Calculations on BaAlSiH (P3m1) with HSE yield an optical transition energy (median) of 3.565 eV.
With HSE, we obtain for the (110) surface of Ge2STe (P21/m) (13.1 Å film) a γ_surf of 0.1 J m-2.
With WC, we obtain for the (100) surface of AgBiSF2 (Cmcm) (7.6 Å film) a conduction band minimum below the vacuum level of 3.4 eV.
With r2SCAN+SOC, we obtain for a tin-for-aluminum substitution (site 1 of 4) in CuAl3 (R-3m, #166) (1 in every 24 substituted) (remark: doubtful: it includes the strain energy of another functional's geometry) a substitution energy E_sub of 1.2 eV.
With SCAN, we obtain for Li4CuNCl2 (Immm, #71) (remark: doubtful: it includes the strain energy of another functional's geometry) an E_form of -1.2 eV per atom.
With GGA-PBEsol, we obtain for a (100)-oriented surface of Mg2Ru2P (P4/mbm, #127) (12.0 Å thick film) a computed bandgap of 0.0 eV.
With GGA-PBEsol, we obtain for a carbon-for-boron substitution in YNi4B (P6/mmm, #191) (with 16.7% carbon) an electronic density of states near the Fermi level (within about 0.4 eV) of 0.576 states/eV per atom.
Calculations on the (11-20) surface of PtCuAl (P-3m1) (4.2 Å film) with r²SCAN yield a γ_surf of 1.5 J m-2.
Calculations on Zr5Ni2 (C2/c, #15) with DFT-LDA yield an electronic density of states near the Fermi level (within about 0.4 eV) of 1.199 states/eV per atom.
Calculations on the (110) surface of Co4PdAl5 (P4/mmm) (6.0 Å film) with GGA-PBEsol yield an E_vac − EF of 4.9 eV.
Calculations on a fluorine-for-oxygen substitution (next to 2 Sc) in La3ScO6 (Amm2, #38) (1 in every 18 substituted) with r2SCAN+D3(BJ)-ATM yield a total spin magnetic moment of the cell of 1 Bohr magnetons and a maximum local spin moment of 0.091 Bohr magnetons.
Calculations on the (010) surface of SnPtO4 (Cmmm) (13.2 Å film) with GGA-PBEsol (remark: doubtful) yield an E_vac − EF of 6.1 eV.
With GGA-PBEsol, we obtain for a (001)-cut slab of CsHg2GaSe4 (roughly 9 angstroms thick, using the ordered phase's crystallographic axes, outermost mercury atoms replaced by copper) an ionisation energy of 5.6 eV.
With GGA-PBEsol, we obtain for a neutral Br vacancy in EuBrI (Pnma) (24-atom cell, from the pure elements) an E_f of 3.7 eV.
With r²SCAN, we obtain for a (11-20)-oriented surface of Mo3MnAl2C2 (P3m1, #156) (7.4 Å thick film) (remark: doubtful) a γ_surf of 2.4 J m-2.
With HSE12, we obtain for a (11-20)-oriented surface of CoAg (P3m1, #156) (8.1 Å thick film) (remark: doubtful: it includes the strain energy of another functional's geometry) a γ_surf of 1.2 J m-2.
Calculations on RuCu (P-6m2) with r2SCAN+rVV10 (remark: doubtful: it includes the strain energy of another functional's geometry) yield an E_form of 0.3 eV per atom.
With GGA-PBEsol, we obtain for a zirconium-for-titanium substitution in TiMnCu4In2 (P4/mmm, #123) (1 in every 4 substituted) a unit-cell parameter a of 4.371 Å, a lattice parameter c of 6.123 Å, a mean dopant–neighbour distance over the 8 closest atoms of 2.731 Å and a volume change per atom of 1.337 %.
With r²SCAN, we obtain for a neutral palladium monovacancy (8-fold site) in Pd2Te3 (R-3, #148) (cell size N_atoms = 40) an electronic density of states near the Fermi level (within about 0.4 eV) of 0.491 states/eV per atom.
Calculations on a (010)-oriented surface of MgCdS2 (Pmmn, #59) (7.9 Å thick film) with WC yield an ionisation energy of 5.3 eV.
Calculations on a (010)-oriented surface of Ga2Al2NP3 (Cm, #8) (7.3 Å thick film) with DFT-LDA (remark: doubtful: it includes the strain energy of another functional's geometry) yield a γ_surf of 0.9 J m-2.
With vdW-DF3-opt1, we obtain for a tungsten-for-hafnium substitution in HfTi4C5 (R-3m, #166) (1 in every 4 substituted) (remark: doubtful: it includes the strain energy of another functional's geometry) a substitution energy E_sub of 1.1 eV.
Calculations on a lead-for-gallium substitution (site 1 of 3) in Sr2NiZn3Ga4 (C222, #21) (1 in every 12 substituted) with PET-OMAD-S (machine-learned potential) yield a substitution energy E_sub of 0.5 eV.
Calculations on an isolated sheet of CdI2 (cadmium diiodide) (P-3m1, #164) (1-layer slab) with rVV10 yield an energy of cleavage of 0.3 J m-2.